When NdTa3O9 [P21/m, No. 11] is calculated with r2SCAN+rVV10, the formation energy per atom is -3.35 eV atom⁻¹. We ran HSE06 on Sr6ScGa(BO3)6 [R-3] and found that its formation energy per atom is -2.91 eV atom⁻¹. When B2 TiPt [Pm-3m, No. 221] is calculated with r²SCAN, the formation energy per atom is -0.83 eV atom⁻¹. We ran r²SCAN on Hf8ON2 [C2/m] and found that its formation energy per atom is -1.26 eV atom⁻¹. When Hg3In4S [Cmmm, No. 65] is calculated with r2SCAN+rVV10, the formation energy per atom is -0.17 eV atom⁻¹. When ordered Sc2Se0.5S2.5 [Cm, No. 8] is calculated with r²SCAN, the formation energy per atom is -2.16 eV atom⁻¹. When K2CuAs [Cmcm, No. 63] is calculated with r2SCAN+rVV10, the formation energy per atom is -0.45 eV atom⁻¹. We ran r²SCAN on InMoO3 [P-1, No. 2] and found that its formation energy per atom is -1.66 eV atom⁻¹. In the lab, NiSb (P63/mmc) shows a formation enthalpy of -66.2 kJ/mol, or -0.343 eV/atom (NiAs type, 298 K). We ran r²SCAN on breithauptite (nickel antimonide) and found that its formation energy per atom is -0.26 eV atom⁻¹. We ran r2SCAN+rVV10 on AgGaSnS4 [I-4, No. 82] and found that its formation energy per atom is -0.53 eV atom⁻¹. We ran r²SCAN on FeCoAl [P3m1, No. 156] and found that its formation energy per atom is -0.29 eV atom⁻¹. We ran r2SCAN+rVV10 on LaAgZnAs2 [P3m1] and found that its formation energy per atom is -0.81 eV atom⁻¹. We ran HSE06 on Ba3Sb2P [P-62m, No. 189] and found that its formation energy per atom is -1.16 eV atom⁻¹. When CsTlHg2Se4 [I-42m, No. 121] (spin polarisation off) is calculated with HSE06, the formation energy per atom is -0.42 eV atom⁻¹. When Ba3OTe2 [P4/nmm, No. 129] is calculated with r²SCAN, the formation energy per atom is -2.21 eV atom⁻¹. When 1T-zirconium diselenide is calculated with r2SCAN+rVV10, the formation energy per atom is -1.57 eV atom⁻¹.